DFT results

GGA-PBE gives a (010) film of TiSi (about 13 Å thick, with Zr for the outermost Ti) a density of states within about 0.2 eV of the Fermi energy of 0.658 states/eV per atom.